Simulation summary

| Formula | Symmetry | System | Functional | Remark | Result | experiment |
|---|---|---|---|---|---|---|
| MgCdTe2 | Pmn2_1 | - | BEEF-vdW | doubtful: it includes the strain energy of another functional's geometry | energy difference ΔE with respect to the Pmc21 ordered configuration -0.170 meV/atom | - |
| PbTiO3 | R3m | on the lattice of PbHfO3 | r²SCAN | - | photon energy at which the absorption coefficient reaches 10 μm⁻¹ 3.479 eV; reflectance R at λ = 589 nm 20.42 %; real refractive index (589 nm) 2.649; extinction coefficient at 589 nm 0.000; real refractive index (193 nm) 2.833; extinction coefficient at 193 nm 1.637 | unstrained PbTiO3 (tetragonal, P4mm): refractive index 2.75 (at 589 nm) |